[TASK] an O vacancy with added F near the interface of amorphous Al2O3 on amorphous SiO2, 0.5 Å into the amorphous Al2O3 from interface 2 (remark: one site in one model; a metastable level in HSE06; the same calculation in HSE06 missed its lab check): (+1/0) charge transition level above the a-Al2O3 VBM = 4.87 eV, (0/-1) charge transition level above the a-Al2O3 VBM = 3.94 eV